- lanthanum nickel antimonide (LaNiSb) in P6$_{3}$/mmc, hexagonal: r²SCAN nearest neighbours (Ni–Sb) 2.54 Å, nearest neighbours (La–Ni) 3.32 Å
- Ta$_{4}$Nb$_{5}$Ru intermetallic in P4/mmm, tetragonal: r²SCAN nearest neighbours (Nb–Ru) 2.78 Å, nearest neighbours (Ta–Nb) 2.83 Å
- ordered RbI$_{0.8}$Br$_{0.2}$ in I4/mmm, tetragonal: r2SCAN+rVV10 nearest neighbours (Rb–Br) 3.46 Å, nearest neighbours (Rb–I) 3.58 Å
- C$_{2}$H$_{5}$O$_{5}$P in P2$_{1}$2$_{1}$2$_{1}$, orthorhombic: r2SCAN+rVV10 nearest neighbours (H–O) 1.01 Å, nearest neighbours (C–H) 1.09 Å, nearest neighbours (C–O) 1.23 Å, nearest neighbours (P–O) 1.50 Å
- Sr2CaPt2 in Immm: r²SCAN nearest neighbours (Pt–Pt) 2.73 Å, nearest neighbours (Ca–Pt) 2.95 Å, nearest neighbours (Sr–Pt) 3.19 Å
- potassium cerium bromide (KCe$_{2}$Br$_{6}$) in C2/m, monoclinic: r2SCAN+U nearest neighbours (Ce–Br) 2.99 Å, nearest neighbours (K–Br) 3.32 Å
- C13H12O5 in P21: r2SCAN+rVV10 nearest neighbours (H–O) 0.98 Å, nearest neighbours (C–H) 1.08 Å, nearest neighbours (C–O) 1.21 Å, nearest neighbours (C–C) 1.34 Å
- BiAlPt2Hf2 in I-42d, no. 122: r²SCAN nearest neighbours (Hf–Pt) 2.63 Å, nearest neighbours (Pt–Al) 2.67 Å, nearest neighbours (Pt–Bi) 2.82 Å
- SnBr4 in P21/c: r2SCAN+rVV10 nearest neighbours (Sn–Br) 2.45 Å
- barium indium nitride (Ba$_{3}$InN) in C2/m, monoclinic: r2SCAN+rVV10 nearest neighbours (Ba–N) 2.65 Å, nearest neighbours (Ba–In) 3.82 Å
- scandium palladium zinc germanide (Sc$_{3}$PdZn$_{3}$Ge$_{2}$) in P$\bar{6}$2m, hexagonal: r²SCAN nearest neighbours (Zn–Ge) 2.57 Å, nearest neighbours (Pd–Zn) 2.58 Å, nearest neighbours (Sc–Pd) 2.78 Å
- KAm2Br6 in P-31m: r2SCAN+rVV10 nearest neighbours (Am–Br) 2.93 Å, nearest neighbours (K–Br) 3.25 Å
- Y$_{8}$C$_{3}$OS$_{4}$ in R$\bar{3}$m, rhombohedral: r²SCAN nearest neighbours (Y–C) 2.50 Å, nearest neighbours (Y–O) 2.55 Å, nearest neighbours (Y–S) 2.76 Å
- calcium nickel germanide (Ca$_{2}$Ni$_{2}$Ge) in C2/c, monoclinic: r²SCAN nearest neighbours (Ni–Ge) 2.40 Å, nearest neighbours (Ca–Ni) 2.90 Å
- Na$_{2}$SrMg(PO$_{4}$)$_{2}$ in C2/c, monoclinic: r²SCAN nearest neighbours (P–O) 1.52 Å, nearest neighbours (Mg–O) 2.04 Å, nearest neighbours (Na–O) 2.27 Å, nearest neighbours (Sr–O) 2.57 Å
- hafnium palladium antimonide (Hf$_{5}$PdSb$_{3}$) in P6$_{3}$/mcm, hexagonal: r²SCAN nearest neighbours (Hf–Pd) 2.75 Å, nearest neighbours (Hf–Hf) 2.87 Å, nearest neighbours (Hf–Sb) 2.95 Å
- FrYSe4 in P4/nbm: r2SCAN+rVV10 nearest neighbours (Se–Se) 2.40 Å, nearest neighbours (Y–Se) 2.98 Å, nearest neighbours (Fr–Se) 3.74 Å
- Na3DyY2S6 in C2/m: r²SCAN nearest neighbours (Dy–S) 2.75 Å, nearest neighbours (Y–S) 2.75 Å, nearest neighbours (Na–S) 2.91 Å
- RbScPo2 in R-3m: r2SCAN+rVV10 nearest neighbours (Sc–Po) 3.04 Å, nearest neighbours (Rb–Po) 3.66 Å
- scandium chromium oxide (ScCrO$_{4}$) in C222$_{1}$, orthorhombic: r2SCAN+U nearest neighbours (Cr–O) 1.65 Å, nearest neighbours (Sc–O) 2.10 Å
- CsRbFe2Se4 in C2: r2SCAN+rVV10 nearest neighbours (Fe–Se) 2.36 Å, nearest neighbours (Rb–Se) 3.57 Å, nearest neighbours (Cs–Se) 3.60 Å
- Li$_{2}$La$_{3}$Pb$_{4}$ intermetallic in C2/m, monoclinic: r²SCAN nearest neighbours (Li–Pb) 2.76 Å, nearest neighbours (Li–La) 3.24 Å, nearest neighbours (La–Pb) 3.36 Å
- (NH$_{4}$)$_{2}$MoF$_{6}$ in P$\bar{3}$m1, trigonal: r2SCAN+U+rVV10 nearest neighbours (N–H) 1.02 Å, nearest neighbours (Mo–F) 1.96 Å
- Fr5HI4 in I4: r2SCAN+rVV10 nearest neighbours (Fr–H) 3.19 Å, nearest neighbours (Fr–I) 3.80 Å
- CoNiZnAl in F-43m: r²SCAN nearest neighbours (Co–Al) 2.47 Å, nearest neighbours (Co–Zn) 2.47 Å, nearest neighbours (Ni–Zn) 2.47 Å
- rubidium actinium hafnium sulfide (Rb$_{2}$Ac$_{2}$HfS$_{6}$) in C2/m, monoclinic: r2SCAN+rVV10 nearest neighbours (Hf–S) 2.57 Å, nearest neighbours (Ac–S) 2.96 Å, nearest neighbours (Rb–S) 3.31 Å
- MgHfPd2Ga2 in P-3m1: r²SCAN nearest neighbours (Pd–Ga) 2.53 Å, nearest neighbours (Hf–Pd) 2.93 Å, nearest neighbours (Mg–Ga) 2.96 Å
- europium gadolinium silver telluride (EuGdAgTe$_{3}$) in P2$_{1}$/m, monoclinic: r2SCAN+rVV10 nearest neighbours (Ag–Te) 2.83 Å, nearest neighbours (Gd–Te) 3.07 Å, nearest neighbours (Eu–Te) 3.28 Å
- potassium zinc arsenide (K$_{2}$Zn$_{5}$As$_{4}$) in Cmcm, orthorhombic: r²SCAN nearest neighbours (Zn–As) 2.45 Å, nearest neighbours (K–As) 3.36 Å
- La$_{2}$YRu intermetallic in Cmcm, orthorhombic: r²SCAN nearest neighbours (Y–Ru) 2.81 Å, nearest neighbours (La–Ru) 3.00 Å
- MgRhSn intermetallic in P4/nmm, tetragonal: r²SCAN nearest neighbours (Rh–Sn) 2.70 Å, nearest neighbours (Mg–Rh) 2.77 Å
- C$_{16}$H$_{18}$Cu$_{3}$N$_{2}$O$_{18}$P$_{4}$ in P$\bar{1}$, triclinic: r2SCAN+rVV10 nearest neighbours (H–O) 0.98 Å, nearest neighbours (N–H) 1.03 Å, nearest neighbours (H–C) 1.08 Å, nearest neighbours (C–O) 1.25 Å, nearest neighbours (C–C) 1.38 Å, nearest neighbours (P–O) 1.51 Å